Simulation summary

Ir5PdAl6 in Cmmm by r2SCAN -> color coordinate L* 72, colour parameter a* 4, b* coordinate in CIELAB colour space 6, chroma (C*ab) 7
NaNbOCl4 in C2 by r²SCAN+rVV10 shifted to the HSE06 gap -> direct optical absorption onset E_onset at 1 μm⁻¹ 3.65 eV, computed optical absorption onset relative to Eg 0.11 eV, direct optical absorption onset E_onset at 10 μm⁻¹ 3.86 eV, absorption coefficient at 589 nm from direct transitions 0.00 per μm, ideal solar conversion efficiency of a 0.5 micron thick PV cell without phonon-assisted absorption 0.7 %
ordered Ta0.5Nb0.5As2 in Cm, No. 8 by r2SCAN -> shortest As–As distance 2.44 angstrom, shortest Ta–As distance 2.66 angstrom, shortest Nb–As distance 2.67 angstrom
LuRh3C in Pm-3m by r2SCAN -> imaginary part of the interband dielectric function at 3 eV 16, imaginary part of the interband dielectric function at 5 eV 12